Crystal & Case & Method & Remark & Result \\
\hline
a-GaZnO (Ga:Zn = 2:1) & Zn atom (bonded to 3 O; to 4 O without the defect; 3.65 Å from the defect) at interstitial H (charge -1; as H on metal; nearest metals Ga at 1.5 Å, Zn at 2.2 Å, Ga at 2.7 Å, Ga at 3.2 Å and Zn at 3.7 Å) & r2SCAN & not checked against measurements; a learned potential made the glass; usually not the lowest form at this charge; without the cell's charged background, about 0.2 eV higher per unit of positive charge; with the core hole its sign may differ & initial-state Zn 1s binding-energy shift (relative to its element's mean in the defect-free film) 0.98 eV; initial-state Zn 1s binding-energy shift (relative to the same atom without the defect) 0.08 eV \\
amorphous In-Zn oxide (In:Zn = 1:5) & Zn atom (bonded to 4 O; 3.72 Å from the defect) at an O vacancy (charge 0; the missing O was bonded to 1 In and 3 Zn; nearest metals Zn at 1.7 Å, In at 1.8 Å, Zn at 2.1 Å, Zn at 2.2 Å and Zn at 3.2 Å) & r2SCAN & not checked against measurements; a learned potential made the glass; includes a lasting rearrangement of the glass; with the core hole its sign may differ & initial-state Zn 1s binding-energy shift (relative to its element's mean in the defect-free film) -0.26 eV; initial-state Zn 1s binding-energy shift (relative to the same atom without the defect) -0.07 eV \\
amorphous InGaZnO_x (In/Ga/Zn molar ratio 1/3/6) & Zn atom (bonded to 4 O; 3.23 Å from the defect) at interstitial H (charge -1; as H on metal; nearest metals Zn at 1.6 Å, Zn at 1.7 Å, Zn at 2.8 Å, Zn at 2.8 Å and Ga at 2.9 Å) & r2SCAN & not checked against measurements; a learned potential made the glass; usually not the lowest form at this charge; includes a lasting rearrangement of the glass; without the cell's charged background, about 0.2 eV higher per unit of positive charge; with the core hole its sign may differ & initial-state Zn 1s binding-energy shift (relative to its element's mean in the defect-free film) 0.17 eV; initial-state Zn 1s binding-energy shift (relative to the same atom without the defect) -0.08 eV \\
a-InZnO (In:Zn = 1:3) & Zn atom (bonded to 4 O and 1 H; to 4 O without the defect; 1.88 Å from the defect) at an O vacancy with one H 3.9 Å away (charge -1; as H on metal; the missing O was bonded to 1 In and 3 Zn; the metals nearest to the vacant site are Zn at 1.5 Å, Zn at 1.7 Å, Zn at 1.8 Å, Zn at 2.6 Å and Zn at 2.9 Å) & r2SCAN & not checked against measurements; a learned potential made the glass; metals trap two of the electrons, and in HSE06 such forms are almost never as stable as charge +1; without the cell's charged background, about 0.2 eV higher per unit of positive charge; with the core hole its sign may differ & initial-state Zn 1s binding-energy shift (relative to its element's mean in the defect-free film) 0.14 eV; initial-state Zn 1s binding-energy shift (relative to the same atom without the defect) -0.03 eV \\
a-GaZnO (Ga:Zn = 1:2) & Zn atom (neighbours O at 1.86, 1.90, 2.02 and 2.13 Å; nearest metal Zn at 2.91 Å), defect-free, quenched sample 3 & r2SCAN & not checked against measurements; a learned potential made the glass & initial-state Zn 1s binding-energy shift (relative to its element's mean in the defect-free film) -0.52 eV \\
a-GaZnO (Ga:Zn = 1:5) & Zn atom (bonded to 3 O; 3.45 Å from the defect) at an O vacancy holding one H (charge -1; as H on metal; the missing O was bonded to 4 Zn; nearest metals Zn at 1.6 Å, Zn at 1.8 Å, Zn at 2.1 Å, Zn at 2.3 Å and Zn at 3.1 Å) & r2SCAN & not checked against measurements; a learned potential made the glass; it may ionize in a larger cell; metals trap two of the electrons, and in HSE06 such forms are almost never as stable as charge +1; without the cell's charged background, about 0.2 eV higher per unit of positive charge; with the core hole its sign may differ & initial-state Zn 1s binding-energy shift (relative to its element's mean in the defect-free film) 0.77 eV; initial-state Zn 1s binding-energy shift (relative to the same atom without the defect) -0.03 eV \\
amorphous Ga-Zn oxide (Ga:Zn = 1:1) & Zn atom (neighbours O at 1.95, 1.99, 2.00 and 2.24 Å; nearest metal Zn at 2.76 Å; 3.96 Å from the defect) at an O vacancy (charge +2; the missing O was bonded to 2 Ga and 2 Zn; nearest metals Ga at 1.9 Å, Zn at 2.2 Å, Zn at 2.3 Å, Ga at 3.3 Å and Zn at 3.6 Å) & r2SCAN & not checked against measurements; a learned potential made the glass; includes a lasting rearrangement of the glass; without the cell's charged background, about 0.2 eV higher per unit of positive charge; with the core hole its sign may differ & initial-state Zn 1s binding-energy shift (relative to its element's mean in the defect-free film) 0.96 eV; initial-state Zn 1s binding-energy shift (relative to the same atom without the defect) 0.69 eV \\
amorphous InGaZnO_x (In/Ga/Zn molar ratio 2/1/3) & Zn atom (bonded to 4 O and 1 H; to 4 O without the defect; 1.89 Å from the defect) at an O vacancy holding one H (charge +1; as H on metal; the missing O was bonded to 1 Ga and 2 Zn; nearest metals Ga at 1.8 Å, Zn at 1.9 Å, Zn at 2.1 Å, Zn at 2.9 Å and Ga at 3.3 Å) & r2SCAN & not checked against measurements; a learned potential made the glass; without the cell's charged background, about 0.2 eV higher per unit of positive charge; with the core hole its sign may differ & initial-state Zn 1s binding-energy shift (relative to its element's mean in the defect-free film) 0.11 eV; initial-state Zn 1s binding-energy shift (relative to the same atom without the defect) 0.48 eV \\
InGaZnO$_4$ quenched into the amorphous state at 3 K ps⁻¹ & Zn atom (neighbours O at 1.97, 1.99 and 2.02 Å; H at 1.66 Å; nearest metal Zn at 3.02 Å; 1.66 Å from the defect) at an O vacancy holding one H (charge -1; as H on metal; the missing O was bonded to 2 In and 2 Zn; nearest metals In at 1.7 Å, Zn at 1.9 Å, In at 2.1 Å, Zn at 2.4 Å and Ga at 3.4 Å) & r2SCAN & not checked against measurements; a learned potential made the glass; it may ionize in a larger cell; metals trap two of the electrons, and in HSE06 such forms are almost never as stable as charge +1; without the cell's charged background, about 0.2 eV higher per unit of positive charge; with the core hole its sign may differ & initial-state Zn 1s binding-energy shift (relative to its element's mean in the defect-free film) 0.50 eV; initial-state Zn 1s binding-energy shift (relative to the same atom without the defect) 0.55 eV \\
amorphous In-Zn oxide (In:Zn = 1:2) & Zn atom (neighbours O at 1.94, 1.95 and 1.96 Å; H at 1.78 Å; nearest metal Zn at 3.12 Å; 1.78 Å from the defect) at an O vacancy with two H 4.1 and 4.2 Å away (charge 0; as two H on metals; the missing O was bonded to 4 In; the metals nearest to the vacant site are In at 2.3 Å, In at 2.6 Å, In at 2.6 Å, In at 2.8 Å and Zn at 3.0 Å) & r2SCAN & not checked against measurements; a learned potential made the glass; with the core hole its sign may differ & initial-state Zn 1s binding-energy shift (relative to its element's mean in the defect-free film) 0.41 eV; initial-state Zn 1s binding-energy shift (relative to the same atom without the defect) -0.34 eV \\
amorphous In-Ga-Zn oxide (In:Ga:Zn = 5:1:6) & Zn atom (bonded to 5 O; 3.95 Å from the defect) at interstitial H (charge +1; as a hydroxyl; nearest metals Zn at 2.4 Å, Ga at 2.6 Å, Zn at 2.6 Å, Zn at 2.7 Å and In at 2.8 Å) & r2SCAN & not checked against measurements; a learned potential made the glass; without the cell's charged background, about 0.2 eV higher per unit of positive charge; with the core hole its sign may differ & initial-state Zn 1s binding-energy shift (relative to its element's mean in the defect-free film) -0.11 eV; initial-state Zn 1s binding-energy shift (relative to the same atom without the defect) 0.20 eV \\